Simulation summary

Experimentally, Co (Fm-3m) has a Debye temperature of 410 K (cubic). Within PBEsol, Co in Fm-3m is found to have a θ_D from elastic constants of 531.0 K.

Within MACE-MPA-0 (machine-learned potential), In2Al4Sb3As3 in Cm is found to have a θ_D from elastic constants of 252.5 K.